Calculated properties

According to HSE06, Cd substituting for Si in beta-trisilicon tetranitride (charge -1, spin 1/2, about Cs symmetry, nucleus: N with 3 Si at 1.72 to 1.74 Å, 2.73 Å from the atom with the most spin, mean of 2 alike) has a ¹⁴N HFC principal value Aii (lowest in magnitude) of 0.02 MHz, a ¹⁴N A-tensor eigenvalue of intermediate magnitude of 0.03 MHz, an A(¹⁴N) principal value (largest in magnitude) of 4.66 MHz and a core-polarization contribution to the ¹⁴N isotropic hyperfine coupling constant of -1.33 MHz.
According to HSE06, Li on Ga's site next to Si on Ga's site in wurtzite GaN [P63mc] (charge 0, spin 1/2, about Cs symmetry, nucleus: N with 4 Ga at 1.95 Å, 3.0 Å from the atom with the most spin) has a ¹⁴N HFC principal value Aii (lowest in magnitude) of 1.40 MHz, a ¹⁴N A-tensor eigenvalue of intermediate magnitude of 1.44 MHz, an A(¹⁴N) principal value (largest in magnitude) of 8.94 MHz and a core-polarization contribution to the ¹⁴N isotropic hyperfine coupling constant of -2.40 MHz.
According to HSE06, the Li-Ga pair (Li_Al–Ga_Al) in aluminium nitride (charge -1, spin 1/2, about Cs symmetry, nucleus: N with 2 Al at 1.88 Å, 1 Ga at 1.93 Å and 1 Li at 2.36 Å, with the most spin) has a ¹⁴N HFC principal value Aii (lowest in magnitude) of -10.2 MHz, a ¹⁴N A-tensor eigenvalue of intermediate magnitude of -10.7 MHz, an A(¹⁴N) principal value (largest in magnitude) of 95.1 MHz and a core-polarization contribution to the ¹⁴N isotropic hyperfine coupling constant of -35.0 MHz.
According to HSE06, the N-B pair (N_O–B_Mg) in magnesium monoxide (charge -1, spin 1/2, about Cs symmetry, nucleus: N with 1 B at 1.42 Å and 5 Mg at 2.09 to 2.21 Å, part of the defect, 1.42 Å from the atom with the most spin) (remark: this charge is never the stable one) has a ¹⁴N HFC principal value Aii (lowest in magnitude) of 18.8 MHz, a ¹⁴N A-tensor eigenvalue of intermediate magnitude of 20.9 MHz, an A(¹⁴N) principal value (largest in magnitude) of 29.4 MHz and a core-polarization contribution to the ¹⁴N isotropic hyperfine coupling constant of -1.64 MHz.
At the HSE06 level, Ni on B's site in BN [F-43m] (charge 0, spin 3/2, about Td symmetry, nucleus: N with 3 B at 1.53 Å and 1 Ni at 1.79 Å, 1.79 Å from the atom with the most spin, mean of 4 alike) shows a ¹⁴N HFC principal value Aii (lowest in magnitude) of 2.09 MHz, a ¹⁴N A-tensor eigenvalue of intermediate magnitude of 2.09 MHz, an A(¹⁴N) principal value (largest in magnitude) of 13.7 MHz and a core-polarization contribution to the ¹⁴N isotropic hyperfine coupling constant of -4.20 MHz.